crystal  symmetry  system  theory  result
C3NbTa2  No. 164  (10-10) facet, slab thickness = 5.4 Å  PBEsol+DMFT  maximum dynamically screened moment of a d shell in the paramagnetic state 0.020 Bohr magnetons; largest instantaneous d-shell magnetic moment 1.634 Bohr magnetons; quasiparticle mass renormalisation 1.008
BiHfSbZr  -  (11-20)-cut slab, approximately 10 Å thick, with Pb on the outermost Bi sites  HSE03  computed VBM–CBM gap 0.00 eV